First-principles data

thermal ALD of Ir on Ir(111) using Ir(Me-amd)(CO)2 and Zn(C2H5)2, doses: 10 Pa for 2 s then 100 Pa for 10 s, with 5 s purges, Me-amd: N,N'-dimethylacetamidinate
functional: a mean-field microkinetic model on r2SCAN+rVV10//rev-vdW-DF2 (worse than guessing on published processes)
remark: this model missed its lab check; the model has no sink for the precursor's carbon, so any that stays limits growth; unlimited, CVD-like growth from an endless supply of gas, off the film's composition, with solid C favoured; the co-reactant alone keeps depositing its own metal; the outcome rests on a by-product's vapour pressure, which is very unsure
net growth per cycle (GPC) of Ir at 300 °C: 1.5 atoms/nm²
net growth per cycle (GPC) of Ir at 400 °C: 31 atoms/nm²